Formula; Symmetry; Theory; Result
BaLaCuS3; Pnma; r²SCAN+rVV10; "Ba-projected mean phonon frequency 90 cm⁻¹; La-projected mean phonon frequency 116 cm⁻¹; Cu-projected mean phonon frequency 111 cm⁻¹; S-projected mean phonon frequency 223 cm⁻¹"
MgCu2-type SrAl2; Fd-3m; r2SCAN; "Sr-projected mean phonon frequency 118 cm⁻¹; Al-projected mean phonon frequency 193 cm⁻¹"